HfTiIr$_{2}$Si$_{4}$ (Pm, monoclinic), neutral Hf-site vacancy, 32-atom host supercell / r2SCAN+D3(BJ)-ATM / density of states within about 0.4 eV of the Fermi level: 0.467 states/eV per atom
Ti4Si3Ge (P2/m), neutral Ti vacancy (site 2 of 2), 32-atom cell / PW91 / density of states within about 0.4 eV of the Fermi level: 0.631 states/eV per atom
ScZnSi (P-6m2), neutral B interstitial, 36-atom cell / r2SCAN meta-GGA / density of states within about 0.4 eV of the Fermi level: 0.414 states/eV per atom
W$_{2}$As$_{3}$ (C2/m, monoclinic), neutral As on the W site (6-fold site), 30-atom host supercell / r2SCAN meta-GGA / density of states within about 0.4 eV of the Fermi level: 0.365 states/eV per atom
ZrCuSiP (P4/nmm) / DFT (PBEsol) / density of states within about 0.4 eV of the Fermi level: 0.174 states/eV per atom
SnGe7Si2 (Cm), neutral Ge-on-Sn antisite, 40-atom cell / r2SCAN meta-GGA / density of states within about 0.4 eV of the Fermi level: 0.031 states/eV per atom
In$_{3}$NAs$_{2}$ (P3m1, trigonal) / DFT (PBEsol) / density of states within about 0.4 eV of the Fermi level: 0.136 states/eV per atom
AlB2-type niobium diboride, Zr-on-Nb substitution, 1 in every 8 substituted / r2SCAN+D3(BJ)-ATM / density of states within about 0.4 eV of the Fermi level: 0.308 states/eV per atom